## fluorinated monoclinic HfO2(-111) surface at a F coverage of 18.3 nm⁻², reaction Hf(py)* + pyridine(g) → Hf(py)2* (py = pyridine) at a top Hf atom (originally bonded to already come out onto the surface, 6.3 Å from its site, and has 6 F), in a rebuilt form of the surface, 1.31 nm² cell
HSE06-D3(BJ)//r2SCAN+rVV10 results
remark: not checked against measurements; crowded by its periodic images; the surface has many rebuilt forms, and lower ones may exist; the surface is metastable, as it has a lower form
reaction energy of the ligand uptake step: -1.85 eV

## wurtzite-type ZnO(10-10), clean surface, reaction ZnCl2(py)* + pyridine(g) → ZnCl2(py)2* (py = pyridine) at a top Zn atom (originally bonded to 3 O), 1.34 nm² cell
ωB97M-V//r2SCAN+rVV10 results
remark: not checked against measurements; a state may be metastable
reaction energy of the ligand uptake step: -1.03 eV

## ZnF2(110), reaction ZnI* + F* + SiI4(g) → ZnI2* + SiFI3(g) at a top Zn atom (originally bonded to 5 F), 1.65 nm² cell
HSE06-D3(BJ)//r2SCAN+rVV10 results
remark: not checked against measurements; a state may be metastable
reaction energy of the ligand uptake step: -0.70 eV

## six-coordinated surface site of GaF3(01-12), reaction Ga* + F* + Hacac(g) → Ga(acac)* + HF(g) at a top Ga atom (originally bonded to 6 F), 2.01 nm² cell
ωB97M-V//r2SCAN+rVV10 results
remark: not checked against measurements
reaction energy of the ligand uptake step: -1.33 eV

## (0001)-oriented LaF3 surface, reaction La* + F* + HBr(g) → LaBr* + HF(g) at a top La atom (originally bonded to 9 F), 1.33 nm² cell
RPBE//r2SCAN+rVV10 results
remark: not checked against measurements
reaction energy of the ligand uptake step: 0.05 eV

## (11-20) face of alpha-AlF3, reaction Al* + NH3(g) → Al(NH3)* at a top Al atom (originally bonded to 5 F), 1.39 nm² cell
ωB97M-V//r2SCAN+rVV10 results
remark: not checked against measurements
reaction energy of the ligand uptake step: -2.16 eV

## (0001) surface of fluorinated α-Al2O3, 15.3 F atoms/nm², reaction AlI* + F* + SiI4(g) → AlI2* + SiFI3(g) at a top Al atom (originally bonded to 3 O and 3 F), 1.37 nm² cell
ωB97M-V//r2SCAN+rVV10 results
remark: not checked against measurements
reaction energy of the ligand uptake step: 1.32 eV

## (110)-oriented CuCl surface, reaction Cu* + Cl* + CH3COOH(g) → Cu(CH3COO)* + HCl(g) at a top Cu atom (originally bonded to 3 Cl), 1.60 nm² cell
r2SCAN+rVV10 results
remark: not checked against measurements; the whole slab distorted, so it may not be the real surface
reaction energy of the ligand uptake step: 0.46 eV

## CoCl2(10-14) with one added CoCl2 unit, reaction Co* + Cl* + Hacac(g) → Co(acac)* + HCl(g) at the added Co atom (originally bonded to 4 Cl), 1.49 nm² cell
r2SCAN+rVV10 results
remark: not checked against measurements
reaction energy of the ligand uptake step: -0.78 eV

## AlN(0001), with three F for every four top Al atoms, reaction Al* + F* + SiCl4(g) → AlCl* + SiFCl3(g) at a top Al atom (originally bonded to 3 N and 3 F), 1.33 nm² cell
rev-vdW-DF2//r2SCAN+rVV10 results
remark: not checked against measurements; the polar slab has an unscreened field
reaction energy of the ligand uptake step: -0.50 eV

## (110)-oriented CuI surface, reaction Cu* + I* + HNMe2(g) → Cu(NMe2)* + HI(g) at a top Cu atom (originally bonded to 3 I), 1.52 nm² cell
HSE06-D3(BJ)//r2SCAN+rVV10 results
remark: not checked against measurements; includes a rearrangement of the surface
reaction energy of the ligand uptake step: 2.22 eV

## exposed (100) plane of delta-phase ZnCl2, reaction Zn* + pyridine(g) → Zn(py)* (py = pyridine) at a top Zn atom (originally bonded to 4 Cl), 1.82 nm² cell
HSE06-D3(BJ)//r2SCAN+rVV10 results
remark: not checked against measurements
reaction energy of the ligand uptake step: -0.86 eV

## beta-ZrF4 (100), reaction Zr* + F* + Hhfac(g) → Zr(hfac)* + HF(g) at a top Zr atom (originally bonded to 6 F), 1.54 nm² cell
r2SCAN+rVV10 results
remark: not checked against measurements
reaction energy of the ligand uptake step: -0.70 eV

## pristine rutile SnO2(110), reaction Sn(tfac)* + Htfac(g) → Sn(tfac)2* + H* (on O) (tfac = trifluoroacetylacetonate) at a top Sn atom (originally bonded to 5 O), 1.29 nm² cell
HSE06-D3(BJ)//r2SCAN+rVV10 results
remark: not checked against measurements; a state may be metastable; crowded by its periodic images; sensitive to the slab's thickness
reaction energy of the ligand uptake step: 0.03 eV

## (010)-oriented YF3 surface, reaction YH2* + F* + H2(g) → YH3* + HF(g) at a top Y atom (originally bonded to 8 F), 1.66 nm² cell
HSE06-D3(BJ)//r2SCAN+rVV10 results
remark: not checked against measurements
reaction energy of the ligand uptake step: 2.22 eV

## HfF4(100), reaction Hf* + F* + CH3COOH(g) → Hf(CH3COO)* + HF(g) at a top Hf atom (originally bonded to 6 F), 1.52 nm² cell
rev-vdW-DF2//r2SCAN+rVV10 results
remark: not checked against measurements
reaction energy of the ligand uptake step: -0.62 eV